r2SCAN on HSE06 geometries predicts that F on O's site next to a vacancy of O in α-quartz SiO2 (space group P3221) (charge 0, spin 1/2, about C1 symmetry, nucleus: O with 2 Si at 1.61 to 1.62 Å, 3.41 Å from the atom with the most spin) has a nuclear quadrupole coupling constant of ¹⁷O of -5.14 MHz and a N↑ − N↓ in the atom's Voronoi cell of 0.019 electrons.